Computed values

the reaction SiH3Cl* → SiH2Cl* + H* on Si-terminated NiSi2(111) precovered with 15.6 Si per nm², 1.15 nm² cell by RPBE//rev-vdW-DF2 → saddle-point energy with respect to the gaseous reactant 1.06 eV, TS energy shift, covered minus clean surface, gas-referenced 0.30 eV